Computed values

crystal; space group; case; functional; result
CdMg3ZnS2Te3; No. 8; -; DFT-PBEsol; "polycrystalline P-wave velocity 4.012 km s⁻¹; isotropic aggregate V_S 1.944 km s⁻¹; Debye temperature from elastic constants 214.6 K"
Ga4AsSb3; No. 25; on the lattice of In4AsSb3; PET-OMat-S (machine-learned potential); lowest optical-branch frequency at the BZ center (negative for an imaginary mode) 54.16 cm^-1
CaMgIn2I6; No. 6; -; r2SCAN+rVV10; lowest optical-branch frequency at the BZ center (negative for an imaginary mode) 30.54 cm^-1
Be5STe4; No. 44; -; DFT-r2SCAN; volume per atom 20.8 A^3/atom
Cs2Na2SIBr; No. 107; -; PBEsol0; computed electronic band gap 3.81 eV
Sc3Co2Ni; No. 123; -; PET-OMat-S (machine-learned potential); highest Γ-point phonon frequency of the simulation cell 286.8 cm^-1
GaAlB2As4; Pm; -; PET-OMat-S (machine-learned potential); "isotropic aggregate V_S 3.458 km s⁻¹; Debye temperature from elastic constants 429.4 K"
Al6P4AsSb; P3m1; -; DFT-HSE06; "computed lowest direct bandgap 1.069 eV; hole effective mass (harmonic mean over directions) 0.285 m₀"